Relaxed structures from a DFT study of Ti(N(CH3)2)2Cl2 adsorbed on Al-terminated Al3Ti(110) precovered with 7.1 CH3 per nm²

They can include metastable forms and reference structures, such as a clean host or a free molecule. Learned potentials proposed many of the starting structures, and made any amorphous part.

A slab (Al66C14Cl2H42N2Ti19), relaxed in rev-vdW-DF2 with the first 48 atoms held:
145
Lattice="10.842 0 0 -2.7105 12.9145 0 0 0 30" pbc="T T F"
Al 1.355 2.152 6
Al 4.066 2.152 6
Al 6.776 2.152 6
Al 9.487 2.152 6
Al -1.355 6.457 6
Al 1.355 6.457 6
Al 4.066 6.457 6
Al 6.776 6.457 6
Al -1.355 10.762 6
Al 1.355 10.762 6
Al 4.066 10.762 6
Al 6.776 10.762 6
Al 0 0 7.355
Ti 2.711 0 7.355
Al 5.421 0 7.355
Ti 8.132 0 7.355
Ti 0 4.305 7.355
Al 2.71 4.305 7.355
Ti 5.421 4.305 7.355
Al 8.132 4.305 7.355
Al 0 8.61 7.355
Ti 2.711 8.61 7.355
Al 5.421 8.61 7.355
Ti 8.131 8.61 7.355
Al 1.355 2.152 8.71
Al 4.066 2.152 8.71
Al 6.776 2.152 8.71
Al 9.487 2.152 8.71
Al -1.355 6.457 8.71
Al 1.355 6.457 8.71
Al 4.066 6.457 8.71
Al 6.776 6.457 8.71
Al -1.355 10.762 8.71
Al 1.355 10.762 8.71
Al 4.066 10.762 8.71
Al 6.776 10.762 8.71
Ti 0 0 10.066
Al 2.711 0 10.066
Ti 5.421 0 10.066
Al 8.132 0 10.066
Al 0 4.305 10.066
Ti 2.71 4.305 10.066
Al 5.421 4.305 10.066
Ti 8.132 4.305 10.066
Ti 0 8.61 10.066
Al 2.711 8.61 10.066
Ti 5.421 8.61 10.066
Al 8.131 8.61 10.066
Al 4.052 2.162 11.277
Al 6.759 10.775 11.348
Al 6.766 2.147 11.442
Al 9.471 2.141 11.435
Al 1.332 2.153 11.439
Al -1.343 6.419 11.372
Al 4.042 6.448 11.438
Al 6.777 6.431 11.441
Al 1.394 10.805 11.439
Al 4.101 10.781 11.364
Al -1.369 10.781 11.455
Al 1.34 6.481 11.606
Ti 2.721 0.022 12.712
Ti 5.371 4.296 12.709
Ti 2.759 8.68 12.711
Ti 8.129 0.002 12.765
Ti -0.05 4.297 12.764
Al 2.679 4.276 12.824
Ti 8.161 8.604 12.762
Al 0.012 0.051 12.945
Al 8.076 4.257 12.928
Al 2.733 12.91 12.888
Al 5.46 8.494 12.952
Al 0.03 8.82 13.008
Al 4.052 2.136 13.839
Al 4.058 10.676 13.947
Al 6.786 10.693 13.915
Al -1.291 6.579 13.967
Al 9.474 2.147 14.223
Al 1.414 2.196 14.242
Al 6.689 2.188 14.249
Al 3.883 6.493 14.16
Al 6.808 6.45 14.256
Al -1.405 10.916 14.33
Al 1.372 11.046 14.335
H 0.389 4.53 14.815
H 5.421 12.896 14.985
Al 2.064 8.37 15.141
C -0.156 5.456 15.172
C 5.401 11.792 15.205
H 0.646 6.054 15.626
H 4.538 11.649 15.888
H 6.258 11.607 15.886
H -0.813 5.083 15.975
C 3.692 5.666 15.997
H 4.377 4.808 16.072
C 9.592 1.875 16.23
C 6.287 2.116 16.238
C 1.921 2.336 16.199
H 2.67 5.287 16.15
C 7.003 6.069 16.227
H 2.953 2.698 16.336
C -1.656 10.976 16.338
C 1.687 11.471 16.302
H 1.634 12.571 16.373
H 10.395 1.159 16.465
H 5.245 2.389 16.47
H 6.646 5.057 16.468
H 8.054 6.149 16.549
H 6.455 1.104 16.64
H 8.656 1.477 16.637
H 8.126 10.92 16.636
H 1.857 1.343 16.673
H 1.263 3.029 16.747
H 2.663 11.147 16.699
H 6.935 2.819 16.785
H 9.816 2.816 16.758
H 3.935 6.372 16.806
H 6.413 6.795 16.804
H -1.143 10.12 16.805
H -1.235 11.902 16.762
C 1.376 8.16 16.983
H 0.279 8.271 16.997
Cl 4.94 9.076 17.036
H 0.916 11.052 16.96
H 1.626 7.172 17.398
H 1.807 8.92 17.651
H 7.938 9.16 18.15
H 5.304 12.889 18.226
H 8.271 7.449 18.509
H 4.055 11.729 18.758
H 7.677 12.499 18.883
C 8.049 8.429 18.967
C 4.995 12.225 19.053
Ti 5.447 9.473 19.227
N 6.037 11.248 19.349
H 8.917 8.736 19.581
C 7.307 11.852 19.701
N 6.838 8.359 19.775
H 8.062 11.083 19.904
H 4.777 12.852 19.938
H 7.042 6.351 20.392
Cl 3.635 9.181 20.506
H 7.2 12.482 20.604
C 6.883 7.357 20.824
H 5.944 7.352 21.391
H 7.716 7.561 21.521

A slab (Al66C14Cl2H42N2Ti19), relaxed in rev-vdW-DF2 with the first 48 atoms held:
145
Lattice="10.842 0 0 -2.7105 12.9145 0 0 0 30" pbc="T T F"
Al 1.355 2.152 6
Al 4.066 2.152 6
Al 6.776 2.152 6
Al 9.487 2.152 6
Al -1.355 6.457 6
Al 1.355 6.457 6
Al 4.066 6.457 6
Al 6.776 6.457 6
Al -1.355 10.762 6
Al 1.355 10.762 6
Al 4.066 10.762 6
Al 6.776 10.762 6
Al 0 0 7.355
Ti 2.711 0 7.355
Al 5.421 0 7.355
Ti 8.132 0 7.355
Ti 0 4.305 7.355
Al 2.71 4.305 7.355
Ti 5.421 4.305 7.355
Al 8.132 4.305 7.355
Al 0 8.61 7.355
Ti 2.711 8.61 7.355
Al 5.421 8.61 7.355
Ti 8.131 8.61 7.355
Al 1.355 2.152 8.71
Al 4.066 2.152 8.71
Al 6.776 2.152 8.71
Al 9.487 2.152 8.71
Al -1.355 6.457 8.71
Al 1.355 6.457 8.71
Al 4.066 6.457 8.71
Al 6.776 6.457 8.71
Al -1.355 10.762 8.71
Al 1.355 10.762 8.71
Al 4.066 10.762 8.71
Al 6.776 10.762 8.71
Ti 0 0 10.066
Al 2.711 0 10.066
Ti 5.421 0 10.066
Al 8.132 0 10.066
Al 0 4.305 10.066
Ti 2.71 4.305 10.066
Al 5.421 4.305 10.066
Ti 8.132 4.305 10.066
Ti 0 8.61 10.066
Al 2.711 8.61 10.066
Ti 5.421 8.61 10.066
Al 8.131 8.61 10.066
Al 9.472 2.16 11.279
Al 4.055 10.773 11.339
Al 4.068 2.148 11.426
Al 1.371 6.448 11.428
Al 4.077 6.418 11.375
Al 9.482 6.444 11.424
Al -1.321 10.748 11.428
Al 1.393 10.758 11.362
Al 6.776 10.787 11.429
Al 1.333 2.127 11.454
Al 6.78 2.189 11.457
Al 6.755 6.489 11.461
Ti 8.139 0.021 12.715
Ti -0.021 4.295 12.712
Ti 2.755 8.572 12.707
Ti 8.175 8.677 12.747
Ti 0.015 12.866 12.725
Ti 5.394 4.325 12.839
Al 5.442 0.077 12.86
Al 2.661 4.217 12.906
Al 8.099 4.38 12.947
Al 5.458 8.67 12.929
Al 0.039 8.585 12.975
Al -2.683 12.818 12.981
Al 9.479 2.144 13.832
Al 4.085 6.5 13.997
Al 1.417 10.817 13.996
Al 4.055 10.82 13.955
Al 4.043 2.027 14.178
Al -1.3 6.409 14.199
Al 1.406 6.505 14.247
Al 6.867 6.683 14.207
Al 1.285 2.184 14.273
Al 6.831 2.189 14.273
Al -1.281 10.703 14.324
Al 6.753 10.776 14.274
H 5.204 4.274 15.163
C 4.489 5.101 15.42
H 3.555 4.623 15.746
C 2.701 10.51 15.697
H 2.498 9.476 16.013
C 4.112 1.457 16.118
C 9.408 5.761 16.116
C 6.667 7.334 16.107
H 3.714 10.736 16.102
C 7.242 2.338 16.247
C 6.565 11.237 16.233
H 3.264 0.789 16.33
H 5.037 0.898 16.31
C 0.944 2.169 16.264
H -0.597 5.076 16.315
H 8.472 5.207 16.271
H 4.951 5.616 16.274
C 1.636 6.685 16.251
H 5.708 7.858 16.25
H 7.474 8.063 16.286
C -1.014 10.434 16.314
H 2.076 11.207 16.288
H 8.221 2.822 16.403
H 5.706 11.908 16.401
H -0.049 2.579 16.507
H 2.611 7.117 16.523
H -0.108 9.836 16.508
H 0.851 7.347 16.649
H 7.466 11.776 16.566
H 0.994 1.139 16.654
H 7.284 1.339 16.709
H 4.073 2.303 16.823
H 1.694 2.773 16.799
H 6.485 2.933 16.783
H 1.544 5.713 16.761
H 9.45 6.588 16.842
H -1.865 9.892 16.756
H -0.9 11.397 16.84
H 6.753 6.544 16.868
H 6.44 10.339 16.858
H 9.976 0.388 18.494
Cl 4.461 9.054 18.75
Cl 3.031 12.498 18.892
H 8.076 10.961 18.962
H 8.452 0.924 19.254
C 9.351 0.313 19.403
Ti 4.575 11.093 19.722
N 6.284 11.843 19.667
C 7.428 10.963 19.857
H 7.1 9.928 20.039
H 9.93 0.733 20.247
H 8.034 11.292 20.722
H 2.375 10.072 20.897
N 4.228 10.858 21.552
C 2.926 10.27 21.83
H 3.032 9.307 22.364
H 2.309 10.949 22.447
H 5.968 11.586 22.471
C 5.002 11.142 22.741
H 5.186 10.22 23.325
H 4.465 11.85 23.401

A slab (Al66C14Cl2H42N2Ti19), relaxed in rev-vdW-DF2 with the first 48 atoms held:
145
Lattice="10.842 0 0 -2.7105 12.9145 0 0 0 30" pbc="T T F"
Al 1.355 2.152 6
Al 4.066 2.152 6
Al 6.776 2.152 6
Al 9.487 2.152 6
Al -1.355 6.457 6
Al 1.355 6.457 6
Al 4.066 6.457 6
Al 6.776 6.457 6
Al -1.355 10.762 6
Al 1.355 10.762 6
Al 4.066 10.762 6
Al 6.776 10.762 6
Al 0 0 7.355
Ti 2.711 0 7.355
Al 5.421 0 7.355
Ti 8.132 0 7.355
Ti 0 4.305 7.355
Al 2.71 4.305 7.355
Ti 5.421 4.305 7.355
Al 8.132 4.305 7.355
Al 0 8.61 7.355
Ti 2.711 8.61 7.355
Al 5.421 8.61 7.355
Ti 8.131 8.61 7.355
Al 1.355 2.152 8.71
Al 4.066 2.152 8.71
Al 6.776 2.152 8.71
Al 9.487 2.152 8.71
Al -1.355 6.457 8.71
Al 1.355 6.457 8.71
Al 4.066 6.457 8.71
Al 6.776 6.457 8.71
Al -1.355 10.762 8.71
Al 1.355 10.762 8.71
Al 4.066 10.762 8.71
Al 6.776 10.762 8.71
Ti 0 0 10.066
Al 2.711 0 10.066
Ti 5.421 0 10.066
Al 8.132 0 10.066
Al 0 4.305 10.066
Ti 2.71 4.305 10.066
Al 5.421 4.305 10.066
Ti 8.132 4.305 10.066
Ti 0 8.61 10.066
Al 2.711 8.61 10.066
Ti 5.421 8.61 10.066
Al 8.131 8.61 10.066
Al 9.483 2.149 11.282
Al 4.068 2.152 11.343
Al 4.081 6.444 11.322
Al 6.751 6.484 11.434
Al -1.351 10.732 11.45
Al 1.345 10.778 11.418
Al 4.066 10.763 11.422
Al 6.782 10.776 11.418
Al 1.351 2.135 11.457
Al 6.77 2.163 11.459
Al 9.453 6.436 11.464
Al 1.346 6.455 11.453
Ti 2.717 0.02 12.733
Ti 8.137 0.027 12.701
Ti -0.001 4.245 12.703
Ti 2.694 8.608 12.72
Ti 5.395 4.294 12.794
Ti 8.088 8.586 12.84
Al 5.39 8.691 12.833
Al 8.113 4.318 12.903
Al -2.684 12.891 12.896
Al 2.743 12.898 12.915
Al 2.674 4.284 12.979
Al -0.012 8.541 13.045
Al 9.491 2.152 13.852
Al 4.043 6.528 13.881
Al 4.056 2.115 13.973
Al 6.758 6.476 14.076
Al 1.351 10.807 14.144
Al -1.251 6.23 14.232
Al 4.043 10.611 14.237
Al -1.365 10.703 14.236
Al 6.739 10.911 14.152
Al 1.335 2.085 14.324
Al 6.8 2.072 14.28
Al 1.428 6.448 14.31
H 5.246 4.32 15.091
H 7.932 8.733 15.149
C 5.271 5.423 15.276
C 7.286 7.873 15.437
H 6.343 8.305 15.804
H 4.355 5.611 15.877
C 1.49 11.832 15.909
H 6.072 5.584 16.023
H 2.437 12.389 15.957
H 0.668 12.563 15.971
C 9.381 5.585 16.141
C 6.761 11.615 16.057
C 4.022 10.073 16.19
C -1.183 10.339 16.224
H 7.681 12.19 16.228
H 5.903 12.293 16.186
C 0.793 1.938 16.27
C 7.127 2.109 16.273
H -0.721 4.78 16.279
H 8.388 5.148 16.333
C 1.676 6.503 16.322
H 7.813 7.391 16.27
H -0.256 1.618 16.386
H 4.888 9.438 16.425
H 3.111 9.485 16.385
H -0.336 9.655 16.402
H 8.171 1.881 16.539
H 2.642 6.95 16.609
H 8.755 9.865 16.627
H 6.885 3.1 16.691
H 1.617 5.488 16.747
H 1.426 1.211 16.803
H 6.484 1.356 16.757
H 0.901 2.918 16.763
H 0.888 7.117 16.786
H 6.695 10.82 16.815
H 1.427 11.153 16.772
H -1.004 11.264 16.791
Cl 3.838 2.779 16.907
H -1.269 6.359 16.901
H 4.039 10.932 16.876
H 2.814 12.591 18.645
Ti 4.861 3.138 18.914
Cl 6.149 4.986 18.91
H 2.99 5.084 18.896
H 4 0.513 19.023
H 7.69 0.826 19.171
C 5.032 0.346 19.373
N 5.754 1.605 19.493
H 1.568 4.191 19.488
C 2.586 4.531 19.758
C 7.141 1.457 19.895
H 7.634 2.437 19.942
N 3.437 3.399 20.103
H 2.274 12.74 20.348
H 2.511 5.239 20.604
H 7.209 0.978 20.889
H 1.958 2.217 21.044
C 2.963 2.64 21.24
H 3.652 1.818 21.468
H 2.883 3.285 22.135

A slab (Al66C14Cl2H42N2Ti19), relaxed in rev-vdW-DF2 with the first 48 atoms held:
145
Lattice="10.842 0 0 -2.7105 12.9145 0 0 0 30" pbc="T T F"
Al 1.355 2.152 6
Al 4.066 2.152 6
Al 6.776 2.152 6
Al 9.487 2.152 6
Al -1.355 6.457 6
Al 1.355 6.457 6
Al 4.066 6.457 6
Al 6.776 6.457 6
Al -1.355 10.762 6
Al 1.355 10.762 6
Al 4.066 10.762 6
Al 6.776 10.762 6
Al 0 0 7.355
Ti 2.711 0 7.355
Al 5.421 0 7.355
Ti 8.132 0 7.355
Ti 0 4.305 7.355
Al 2.71 4.305 7.355
Ti 5.421 4.305 7.355
Al 8.132 4.305 7.355
Al 0 8.61 7.355
Ti 2.711 8.61 7.355
Al 5.421 8.61 7.355
Ti 8.131 8.61 7.355
Al 1.355 2.152 8.71
Al 4.066 2.152 8.71
Al 6.776 2.152 8.71
Al 9.487 2.152 8.71
Al -1.355 6.457 8.71
Al 1.355 6.457 8.71
Al 4.066 6.457 8.71
Al 6.776 6.457 8.71
Al -1.355 10.762 8.71
Al 1.355 10.762 8.71
Al 4.066 10.762 8.71
Al 6.776 10.762 8.71
Ti 0 0 10.066
Al 2.711 0 10.066
Ti 5.421 0 10.066
Al 8.132 0 10.066
Al 0 4.305 10.066
Ti 2.71 4.305 10.066
Al 5.421 4.305 10.066
Ti 8.132 4.305 10.066
Ti 0 8.61 10.066
Al 2.711 8.61 10.066
Ti 5.421 8.61 10.066
Al 8.131 8.61 10.066
Al 9.473 2.16 11.279
Al 4.055 10.773 11.339
Al 4.068 2.148 11.426
Al 1.371 6.448 11.428
Al 4.077 6.418 11.375
Al 9.483 6.444 11.424
Al -1.32 10.748 11.428
Al 1.393 10.758 11.361
Al 6.777 10.786 11.428
Al 1.334 2.127 11.454
Al 6.78 2.189 11.456
Al 6.756 6.488 11.461
Ti 8.139 0.021 12.714
Ti -0.021 4.295 12.712
Ti 2.755 8.572 12.707
Ti 8.176 8.677 12.747
Ti 0.015 12.865 12.725
Ti 5.394 4.325 12.839
Al 5.443 0.076 12.86
Al 2.662 4.217 12.906
Al 8.1 4.38 12.947
Al 5.458 8.67 12.929
Al 0.039 8.584 12.975
Al -2.683 12.817 12.981
Al 9.48 2.144 13.832
Al 4.086 6.5 13.996
Al 1.418 10.817 13.996
Al 4.056 10.82 13.956
Al 4.044 2.027 14.178
Al -1.299 6.409 14.2
Al 1.406 6.505 14.247
Al 6.867 6.683 14.207
Al 1.286 2.184 14.272
Al 6.831 2.189 14.273
Al -1.28 10.703 14.324
Al 6.754 10.776 14.274
H 5.204 4.274 15.161
C 4.49 5.101 15.419
H 3.556 4.621 15.746
C 2.703 10.511 15.698
H 2.503 9.476 16.014
C 4.114 1.454 16.117
C 9.409 5.761 16.117
C 6.668 7.333 16.108
H 3.715 10.742 16.104
C 7.241 2.337 16.247
C 6.567 11.238 16.233
H 3.265 0.787 16.329
H 5.038 0.891 16.307
C 0.947 2.173 16.264
H -0.596 5.076 16.316
H 8.473 5.207 16.271
H 4.952 5.614 16.273
C 1.636 6.686 16.251
H 5.709 7.857 16.251
H 7.475 8.062 16.287
C -1.012 10.433 16.314
H 2.074 11.205 16.288
H 8.221 2.819 16.404
H 5.705 11.905 16.401
H -0.044 2.587 16.506
H 2.612 7.119 16.522
H -0.109 9.831 16.506
H 0.852 7.35 16.649
H 7.466 11.783 16.562
H 0.995 1.144 16.655
H 7.281 1.338 16.71
H 4.077 2.298 16.823
H 1.7 2.776 16.796
H 6.485 2.934 16.782
H 1.545 5.715 16.762
H 9.451 6.588 16.842
H -1.865 9.896 16.758
H -0.892 11.396 16.839
H 6.753 6.543 16.868
H 6.449 10.341 16.861
H 9.946 0.433 18.474
Cl 4.49 9.062 18.767
Cl 3.013 12.485 18.897
H 8.081 11.021 18.955
H 8.415 0.951 19.233
C 9.324 0.354 19.385
Ti 4.581 11.107 19.727
N 6.278 11.881 19.66
C 7.436 11.02 19.852
H 7.125 9.982 20.044
H 9.897 0.789 20.225
H 8.04 11.366 20.713
H 2.399 10.065 20.919
N 4.246 10.875 21.56
C 2.952 10.275 21.848
H 3.071 9.318 22.388
H 2.331 10.952 22.463
H 5.984 11.623 22.466
C 5.024 11.172 22.743
H 5.22 10.254 23.331
H 4.484 11.878 23.403

A slab (Al66C14Cl2H42N2Ti19), relaxed in rev-vdW-DF2 with the first 48 atoms held:
145
Lattice="10.842 0 0 -2.7105 12.9145 0 0 0 30" pbc="T T F"
Al 1.355 2.152 6
Al 4.066 2.152 6
Al 6.776 2.152 6
Al 9.487 2.152 6
Al -1.355 6.457 6
Al 1.355 6.457 6
Al 4.066 6.457 6
Al 6.776 6.457 6
Al -1.355 10.762 6
Al 1.355 10.762 6
Al 4.066 10.762 6
Al 6.776 10.762 6
Al 0 0 7.355
Ti 2.711 0 7.355
Al 5.421 0 7.355
Ti 8.132 0 7.355
Ti 0 4.305 7.355
Al 2.71 4.305 7.355
Ti 5.421 4.305 7.355
Al 8.132 4.305 7.355
Al 0 8.61 7.355
Ti 2.711 8.61 7.355
Al 5.421 8.61 7.355
Ti 8.131 8.61 7.355
Al 1.355 2.152 8.71
Al 4.066 2.152 8.71
Al 6.776 2.152 8.71
Al 9.487 2.152 8.71
Al -1.355 6.457 8.71
Al 1.355 6.457 8.71
Al 4.066 6.457 8.71
Al 6.776 6.457 8.71
Al -1.355 10.762 8.71
Al 1.355 10.762 8.71
Al 4.066 10.762 8.71
Al 6.776 10.762 8.71
Ti 0 0 10.066
Al 2.711 0 10.066
Ti 5.421 0 10.066
Al 8.132 0 10.066
Al 0 4.305 10.066
Ti 2.71 4.305 10.066
Al 5.421 4.305 10.066
Ti 8.132 4.305 10.066
Ti 0 8.61 10.066
Al 2.711 8.61 10.066
Ti 5.421 8.61 10.066
Al 8.131 8.61 10.066
Al 9.472 2.16 11.279
Al 4.055 10.773 11.34
Al 4.068 2.148 11.426
Al 1.371 6.449 11.428
Al 4.077 6.418 11.374
Al 9.482 6.444 11.423
Al -1.32 10.747 11.428
Al 1.393 10.758 11.36
Al 6.776 10.786 11.428
Al 1.333 2.127 11.454
Al 6.78 2.189 11.457
Al 6.755 6.488 11.461
Ti 8.139 0.021 12.715
Ti -0.021 4.295 12.712
Ti 2.755 8.572 12.708
Ti 8.175 8.677 12.746
Ti 0.015 12.865 12.725
Ti 5.394 4.325 12.839
Al 5.443 0.077 12.86
Al 2.661 4.216 12.906
Al 8.099 4.381 12.948
Al 5.458 8.67 12.928
Al 0.039 8.584 12.975
Al -2.683 12.818 12.982
Al 9.479 2.144 13.832
Al 4.085 6.5 13.996
Al 1.418 10.818 13.994
Al 4.056 10.821 13.955
Al 4.043 2.027 14.178
Al -1.301 6.41 14.2
Al 1.406 6.505 14.247
Al 6.866 6.685 14.208
Al 1.285 2.184 14.272
Al 6.831 2.189 14.273
Al -1.28 10.704 14.323
Al 6.753 10.775 14.273
H 5.204 4.274 15.161
C 4.489 5.101 15.418
H 3.556 4.621 15.745
C 2.706 10.508 15.694
H 2.518 9.47 16.009
C 4.115 1.455 16.117
C 9.407 5.767 16.118
C 6.663 7.336 16.109
H 3.711 10.756 16.105
C 7.243 2.344 16.246
C 6.56 11.228 16.234
H 3.267 0.788 16.33
H 5.04 0.893 16.307
C 0.946 2.169 16.264
H -0.6 5.08 16.318
H 8.47 5.214 16.275
H 4.951 5.614 16.273
C 1.637 6.685 16.251
H 5.703 7.859 16.25
H 7.469 8.066 16.288
C -1.012 10.426 16.311
H 2.064 11.193 16.283
H 8.22 2.832 16.399
H 5.708 11.909 16.399
H -0.046 2.582 16.508
H 2.614 7.115 16.521
H -0.105 9.829 16.503
H 0.854 7.35 16.649
H 7.465 11.754 16.575
H 0.993 1.138 16.652
H 7.291 1.346 16.712
H 4.079 2.299 16.823
H 1.699 2.77 16.799
H 6.485 2.937 16.782
H 1.544 5.714 16.762
H 9.451 6.596 16.841
H -1.861 9.881 16.751
H -0.9 11.388 16.841
H 6.748 6.546 16.87
H 6.42 10.329 16.853
H 10.006 0.349 18.511
Cl 4.431 9.035 18.767
H 8.091 10.908 18.934
Cl 3.067 12.507 18.885
H 8.493 0.884 19.293
C 9.388 0.262 19.424
Ti 4.586 11.078 19.722
N 6.31 11.79 19.666
C 7.448 10.898 19.832
H 7.112 9.862 19.996
H 9.977 0.661 20.27
H 8.061 11.206 20.7
H 2.363 10.121 20.919
N 4.239 10.866 21.555
C 2.926 10.312 21.847
H 3.012 9.351 22.388
H 2.33 11.011 22.463
H 6.002 11.557 22.456
C 5.027 11.14 22.736
H 5.193 10.218 23.326
H 4.513 11.866 23.395

A slab (Al66C14Cl2H42N2Ti19), relaxed in rev-vdW-DF2 with the first 48 atoms held:
145
Lattice="10.842 0 0 -2.7105 12.9145 0 0 0 30" pbc="T T F"
Al 1.355 2.152 6
Al 4.066 2.152 6
Al 6.776 2.152 6
Al 9.487 2.152 6
Al -1.355 6.457 6
Al 1.355 6.457 6
Al 4.066 6.457 6
Al 6.776 6.457 6
Al -1.355 10.762 6
Al 1.355 10.762 6
Al 4.066 10.762 6
Al 6.776 10.762 6
Al 0 0 7.355
Ti 2.71 0 7.355
Al 5.421 0 7.355
Ti 8.132 0 7.355
Ti 0 4.305 7.355
Al 2.71 4.305 7.355
Ti 5.421 4.305 7.355
Al 8.132 4.305 7.355
Al 0 8.61 7.355
Ti 2.71 8.61 7.355
Al 5.421 8.61 7.355
Ti 8.132 8.61 7.355
Al 1.355 2.152 8.71
Al 4.066 2.152 8.71
Al 6.776 2.152 8.71
Al 9.487 2.152 8.71
Al -1.355 6.457 8.71
Al 1.355 6.457 8.71
Al 4.066 6.457 8.71
Al 6.776 6.457 8.71
Al -1.355 10.762 8.71
Al 1.355 10.762 8.71
Al 4.066 10.762 8.71
Al 6.776 10.762 8.71
Ti 0 0 10.066
Al 2.71 0 10.066
Ti 5.421 0 10.066
Al 8.132 0 10.066
Al 0 4.305 10.066
Ti 2.71 4.305 10.066
Al 5.421 4.305 10.066
Ti 8.132 4.305 10.066
Ti 0 8.61 10.066
Al 2.71 8.61 10.066
Ti 5.421 8.61 10.066
Al 8.132 8.61 10.066
Al 9.479 2.158 11.281
Al 1.365 10.759 11.28
Al 4.078 2.141 11.437
Al 1.363 6.447 11.426
Al 4.076 6.423 11.382
Al 9.474 6.435 11.42
Al -1.321 10.743 11.438
Al 4.061 10.775 11.446
Al 6.786 10.794 11.417
Al 1.347 2.131 11.455
Al 6.786 2.184 11.462
Al 6.751 6.497 11.452
Ti 8.156 0.021 12.719
Ti -0.018 4.285 12.706
Ti 2.725 8.596 12.713
Ti 8.165 8.669 12.741
Ti 0.024 12.87 12.716
Ti 5.399 4.328 12.847
Al 5.465 0.041 12.928
Al 2.668 4.218 12.918
Al 8.102 4.358 12.937
Al 0.014 8.532 12.946
Al 5.439 8.713 12.927
Al -2.67 12.844 12.951
Al 9.49 2.143 13.841
Al 1.376 10.754 13.839
Al 4.074 6.518 14.011
Al 4.051 2.037 14.191
Al -1.302 6.377 14.186
Al 1.398 6.492 14.234
Al 6.854 6.641 14.161
Al 6.791 10.803 14.232
Al 1.294 2.175 14.283
Al 6.839 2.174 14.283
Al -1.283 10.68 14.292
Al 4.026 10.767 14.254
H 5.215 4.321 15.214
C 4.501 5.149 15.46
H 3.568 4.674 15.796
C 6.708 7.42 16.019
C 4.128 1.445 16.126
C 9.396 5.75 16.104
H 7.523 8.152 16.147
C 1.605 6.753 16.226
H 5.753 7.954 16.153
C 3.659 10.661 16.234
C 6.842 11.418 16.161
H 3.266 0.798 16.339
H 5.039 0.855 16.3
C 0.967 2.224 16.271
C 7.254 2.349 16.253
H -0.613 5.063 16.316
H 8.454 5.205 16.263
H 4.956 5.686 16.306
C -0.873 10.433 16.253
H 8.232 2.835 16.408
H 0.043 9.83 16.379
H 7.773 11.969 16.361
H 6 12.097 16.355
H -0.02 2.652 16.51
H 2.555 7.248 16.478
H 2.665 10.245 16.462
H 0.789 7.399 16.587
H 1.01 1.211 16.703
H 7.301 1.355 16.727
H 4.402 10.006 16.715
H 3.724 11.662 16.691
H 4.117 2.288 16.834
H 1.727 2.842 16.775
H 6.495 2.949 16.78
H 1.557 5.801 16.778
H 9.444 6.587 16.815
H 6.797 6.67 16.817
H -1.694 9.91 16.766
H -0.709 11.4 16.756
H 6.78 10.568 16.861
H -1.68 8.041 18.457
H 7.965 5.859 18.778
Cl 4.276 7.7 18.891
H 4.586 10.782 18.991
H 5.974 11.897 19.136
H 8.668 9.437 19.45
C 8.796 8.347 19.455
C 5.293 11.232 19.7
C 7.638 6.233 19.765
N 7.547 7.687 19.768
H 6.66 5.777 19.993
H -1.258 8.084 20.187
Ti 5.881 8.341 20.336
N 6.04 10.203 20.399
H 4.725 11.856 20.416
H 8.357 5.88 20.528
H 7.725 11.376 20.92
C 6.968 10.723 21.394
H 7.496 9.904 21.906
H 6.434 11.311 22.163
Cl 5.541 7.535 22.408
